r2SCAN predicts that orthorhombic Y2Mo3O12 (space group No. 60) has a density of 3.08 g/cm3, an energy above the lowest-energy combination of other phases of 8 meV per atom and a cohesive energy of 6.20 eV/atom. Measurements on Y2Mo3O12 (tetragonal, P-421m) find a density of 4.79 g/cm³.
r2SCAN gives Ta4SiC2 (space group No. 63) a density of 13.71 g/cm3, an energy above the lowest-energy combination of other phases of 65 meV per atom, a cohesive energy of 8.02 eV/atom and a N(EF) of 0.30 per eV per atom.
r2SCAN gives D023 HfAl3 (space group I4/mmm) a density of 6.39 g/cm3, an energy above the lowest-energy combination of other phases of -55 meV per atom, a cohesive energy of 4.72 eV/atom and a N(EF) of 0.27 per eV per atom. As measured, it has a density of 6.31 g/cm³ (X-ray).
r2SCAN+U predicts that double perovskite Ca2FeWO6 (space group P21/c) has a density of 5.85 g/cm3 and an energy above the lowest-energy combination of other phases of -13 meV per atom.
r2SCAN predicts that Ta2V3C4 (space group No. 12) has a density of 9.76 g/cm3, an energy above the lowest-energy combination of other phases of 89 meV per atom, a cohesive energy of 7.28 eV/atom and a N(EF) of 0.41 per eV per atom.
r2SCAN gives LaPd2Cu (space group No. 62) a density of 9.22 g/cm3, an energy above the lowest-energy combination of other phases of 21 meV per atom, a cohesive energy of 4.65 eV/atom and a N(EF) of 0.33 per eV per atom.
r2SCAN+rVV10 predicts that AgHg2GaS4 (space group No. 121) has a density of 6.29 g/cm3, an energy above the lowest-energy combination of other phases of 24 meV per atom and a cohesive energy of 2.91 eV/atom.
r2SCAN predicts that BaTa4O6 (space group P4/mmm) has a density of 11.11 g/cm3, an energy above the lowest-energy combination of other phases of 18 meV per atom, a cohesive energy of 7.26 eV/atom and a N(EF) of 0.17 per eV per atom.